Computed values

At the r²SCAN+rVV10 level, C23H32N4 in P1 shows an elastic constant C11 of 17.3 GPa, an elastic constant C12 of 8.0 GPa, an elastic constant C13 of 8.1 GPa, an elastic constant C22 of 24.1 GPa, an elastic constant C23 of 8.7 GPa and an elastic constant C33 of 16.9 GPa.

At the r2SCAN meta-GGA level, Am2AuP2O in C2/m, no. 12 shows an Am-projected spin moment magnitude from a calculation with spin-orbit coupling of 5.36 μ_B, a P-projected spin moment magnitude from a calculation with spin-orbit coupling of 0.11 μ_B and a total spin magnetic moment with spin-orbit coupling of 11.92 μB per formula unit.

At the r2SCAN meta-GGA level, Ca2GdRuO6 in Pc, no. 7 shows a Bader volume averaged over Ca sites of 11.4 Å^3, a Bader volume averaged over Gd sites of 14.6 Å^3, a Bader volume averaged over Ru sites of 9.7 Å^3 and a Bader volume averaged over O sites of 13.4 Å^3.

At the r2SCAN meta-GGA level, SrYGa in Pnma, no. 62 shows an n-type DOS effective mass of 0.50 mₑ, a NC (300 K) of 8.8e+18 per cm³, an energy separation between the two lowest conduction bands of 0.25 eV, a hole effective mass of 0.46 mₑ, a hole DOS effective mass of 0.76 mₑ and a VB effective density of states at room temperature of 1.7e+19 per cm³.

According to HSE06 hybrid DFT, Cr2P3O10 in P2_1/m, no. 11 has a largest unsigned sphere-projected magnetic moment among chromium sites of 2.78 μ_B.

At the r2SCAN meta-GGA level, Na2MgGeO4 in Pc, no. 7 shows an elastic constant C46 of -0.2 GPa.

According to r²SCAN+U shifted to the HSE06 gap, TlFeSbF6 in P1 has a static refractive index n(0) of 1.71, a high-frequency dielectric constant ε∞ of 2.92, a refractive index at 589 nm of 1.74, an optical birefringence (λ → ∞) of 0.062, a Δn(589 nm) of 0.068 and an Abbe number Vd of 29.

According to r2SCAN meta-GGA, Ru3Rh in Pmmn, no. 59 has an energy width ΔE of the hyperbolic window of 0.00 eV and an average interband ε₂ between 800 and 2500 nm of 60.

At the r2SCAN meta-GGA level, Hf3Cu4Ga2 in C2/m, no. 12 shows a N(EF) of 0.52 per eV per atom.

According to r2SCAN meta-GGA, La5Ni2Si in I4/mcm, no. 140 has an optical dielectric constant (real part, 633 nm) of -3.4 and an imaginary part of the relative permittivity at 633 nm of 22.

According to r²SCAN+rVV10, Ba2La3S6 in C2/m, no. 12 has a formation energy of -2.43 eV/atom.

At the r²SCAN+rVV10 level, C15H10N4O2 in P-1, no. 2 shows a n(C 2p) per atom summed over filled states of 2.6, a normalized first moment of the occupied C 2p projected density of states about the VBM of -5.09 eV, a n(H 1s) per atom summed over filled states of 0.7, a normalized first moment of the occupied H 1s projected density of states about the VBM of -6.07 eV, a n(O 2p) per atom summed over filled states of 4.5 and a normalized first moment of the occupied O 2p projected density of states about the VBM of -4.41 eV.

According to r2SCAN meta-GGA, YNi2Zn10 in Fmmm, no. 69 has an Y 4d PDOS at EF (states/eV/Y atom) of 1.12, a Ni 3d PDOS at EF (states/eV/Ni atom) of 0.61 and a Zn 3d PDOS at EF (states/eV/Zn atom) of 0.010.

At the r2SCAN meta-GGA level, MgIn5 in C2/m, no. 12 shows a formation energy of -0.04 eV/atom.

At the r²SCAN+rVV10 level, BaGa2Cl8 in P2/c, no. 13 shows a n(Ba 5p) per atom summed over filled states of 6.0, a normalized first moment of the occupied Ba 5p projected density of states about the VBM of -10.53 eV, a n(Ga 4s) per atom summed over filled states of 0.8, a normalized first moment of the occupied Ga 4s projected density of states about the VBM of -7.51 eV, a n(Ga 4p) per atom summed over filled states of 1.5 and a n(Cl 3p) per atom summed over filled states of 5.5.

At the r²SCAN + spin-orbit coupling level, LiScPdSn in F-43m shows a hole-band spin splitting of 2 meV, a magnitude of the conduction-band spin splitting of 0.00 meV and a conduction-band spin-splitting constant α of 0.12 eV Å.

At the r²SCAN+rVV10 level, K2AcSbTe4 in P2/m, no. 10 shows a calculated smallest same-k valence-to-conduction gap with SOC of 1.38 eV.

According to r2SCAN meta-GGA, Nb4W5Mo in P4/mmm, no. 123 has a N(EF) of 0.44 per eV per atom.

At the r²SCAN+U level, FeGaF6 in R-3 shows a magnetization M of 0.00 Bohr magnetons per atom.

According to r2SCAN meta-GGA, MnAgAu2 in Fm-3m, no. 225 has a Bader volume averaged over Mn sites of 11.5 Å^3, a Bader volume averaged over Ag sites of 15.6 Å^3 and a Bader volume averaged over Au sites of 20.6 Å^3.

At the r²SCAN+rVV10 level, PbPaCl6 in C2/m shows a magnetic moment at the Pa site of 0.92 μ_B.

According to r2SCAN meta-GGA, Sc6Co2Sn in Immm, no. 71 has a Curie-Weiss temperature θCW of 21 K.

According to r2SCAN meta-GGA, Sr3Au4Si4 in Immm, no. 71 has a N(EF) including spin-orbit coupling of 0.43 per eV per atom.

At the r2SCAN meta-GGA level, V2Ni5Ru in Pbam, no. 55 shows a n(V 3d) per atom summed over filled states of 3.9, an occupied V 3d band center relative to the Fermi level of -2.95 eV, a n(Ni 3d) per atom summed over filled states of 8.8, an occupied Ni 3d band center relative to the Fermi level of -2.48 eV, a n(Ru 4d) per atom summed over filled states of 7.4 and an occupied Ru 4d band center relative to the Fermi level of -3.45 eV.